- oxygen-modified NiSi(010) (initially bare, 21.3 adsorbed O/nm², Pnma indexing with b as the smallest lattice constant), surface area of 1.13 nm² per cell: r²SCAN+rVV10 (remark: a rebuilt layer, which a real surface needn't reach; from a provisional projection; the starting surface has a lower form) mean ICOHP of the intact back bonds to Ni before the modification (lifted surface Si bonded to 2 O of the added atoms) -1.99 eV, mean ICOHP of the intact back bonds to Ni after the modification (lifted surface Si bonded to 2 O of the added atoms) -2.74 eV